compound & space group & system & theory & result \\
\hline
Y2Mn3NiSi4 & P-4m2 & - & HSE & density of states within about 0.4 eV of the Fermi energy 0.288 states/eV per atom; near-EF spin polarization -15.73 %; maximum spin magnetic moment on a single atom 4.057 Bohr magnetons \\
CoNi3Cu3 & R3m & Ag-on-Cu substitution (Ag_Cu) (next to 9 Cu and 3 Ni), Ag doping level: 8.33% & r²SCAN & density of states within about 0.4 eV of the Fermi energy 0.798 states/eV per atom; near-EF spin polarization -62.32 %; total magnetic moment per cell 16.03 Bohr magnetons; maximum spin magnetic moment on a single atom 1.966 Bohr magnetons \\
Ag5InSn & C2/c & neutral Sn on the In site (Sn_In), 28-atom supercell & HSEsol & density of states within about 0.4 eV of the Fermi energy 0.231 states/eV per atom \\
Nb2PdAl3 & P63/mmc & - & r²SCAN & density of states within about 0.4 eV of the Fermi energy 0.405 states/eV per atom \\
Co2PtNi6 & C2/m & - & r²SCAN & density of states within about 0.4 eV of the Fermi energy 1.018 states/eV per atom; near-EF spin polarization -72.44 %; maximum spin magnetic moment on a single atom 2.006 Bohr magnetons \\
Nb2MoGa2 & P4/mbm & neutral H interstitial (H_i), 30-atom supercell & r²SCAN & density of states within about 0.4 eV of the Fermi energy 0.416 states/eV per atom \\
ScSnTe & P4/nmm & In-on-Sc substitution (In_Sc), 1 out of 8 & r²SCAN & density of states within about 0.4 eV of the Fermi energy 0.478 states/eV per atom \\
Pd3AuBi2Sb6 & R-3 & - & r²SCAN+SOC & density of states within about 0.4 eV of the Fermi energy 0.387 states/eV per atom \\